Calculated properties

PBEsol on HSE06 geometries gives interstitial H (charge +1; 1.4 Å into the amorphous SiO2 from the Si0.75Ge0.25/SiO2 interface at the channel's lower face; nearest its centre are H at 0.0 Å, Si at 1.5 Å and H at 2.4 Å) in a stack of HfO2/SiO2/strained-Si0.75Ge0.25(001) stack (Si in-plane lattice parameter) (remark: atoms' shifts narrowly missed their lab check; one small model of the interface; the alloy is an ordered stand-in; not converged with the cell's size) a defect-induced initial-state O 1s binding-energy shift for one atom 3.8 Å from the defect center (higher-valued of 2 site types at that distance) of 0.14 eV, an initial-state contribution to the defect-induced Si 2p binding-energy shift of an atom 3.9 Å from the defect's center of -0.04 eV and an initial-state contribution to the defect-induced Si 2p binding-energy shift of an atom 4.0 Å from the defect's center of 0.04 eV.
PBEsol on HSE06 geometries predicts that an O vacancy (charge +2; 3.0 Å into the amorphous SiO2 from the interface; nearest its centre are O at 2.4 Å, O at 2.6 Å and Si at 2.6 Å) in a stack of o-Hf0.5Zr0.5O2(100) on a-SiO2 (remark: atoms' shifts narrowly missed their lab check; one small model of the interface; the alloy is an ordered stand-in) has an initial-state contribution to the defect-induced O 1s binding-energy shift of an atom 2.9 Å from the defect's center of 1.39 eV, an initial-state contribution to the defect-induced O 1s binding-energy shift of an atom 3.1 Å from the defect's center of 0.54 eV, an initial-state contribution to the defect-induced Si 2p binding-energy shift of an atom 3.2 Å from the defect's center of 0.75 eV, an initial-state contribution to the defect-induced O 1s binding-energy shift of an atom 3.2 Å from the defect's center of 1.43 eV, an initial-state contribution to the defect-induced O 1s binding-energy shift of an atom 3.3 Å from the defect's center of 0.34 eV and a mean defect-induced chemical shift of the oxygen 1s binding energy (initial state, 2 atoms, lower-valued of 2 environments at 3.4 Å from the defect centre) of 0.42 eV.
PBEsol on HSE06 geometries predicts that an O vacancy (charge +2; 0.9 Å into the amorphous InGaZnO4 from the interface; nearest its centre are O at 2.2 Å, O at 2.2 Å and O at 2.2 Å) in a stack of HfO2 on InGaZnO4 (both amorphous) (remark: atoms' shifts narrowly missed their lab check; one small model of the interface; includes a wider rearrangement of the stack) has a defect-induced ΔEB(O 1s) (initial state, one atom 2.2 Å from the defect center, lower of 2 distinct values there) of 0.27 eV, a mean defect-induced chemical shift of the oxygen 1s binding energy (initial state, 2 atoms, higher-valued of 2 environments at 2.2 Å from the defect centre) of 0.48 eV, an initial-state contribution to the defect-induced Hf 4f binding-energy shift of an atom 2.3 Å from the defect's center of 0.48 eV, a defect-induced Ga 2p BE shift without final-state effects (one atom 2.4 Å from the defect center, 3rd highest signed value of the 3 site types there) of 0.29 eV, an initial-state contribution to the defect-induced Ga 2p binding-energy shift ΔEB of an individual atom 2.4 Å from the defect center (algebraically 2nd highest of 3 distinct shifts at that distance) of 0.40 eV and a defect-induced ΔEB(Ga 2p) (initial state, one atom 2.4 Å from the defect center, highest of 3 distinct values there) of 0.56 eV.